First-principles data

Q: What does r2SCAN give for η-Mn₃N₂ (spins ferromagnetic)?
A: The cell parameter a is 2.938 angstrom, the c-axis lattice parameter is 12.07 angstrom, the D_calc is 6.148 g/cc and the average nearest-neighbor distance is 1.998 angstrom.
Experiment gives Mn3N2 (I4/mmm) a = 2.977, c = 12.265 Å (powder, XRD Rietveld refinement).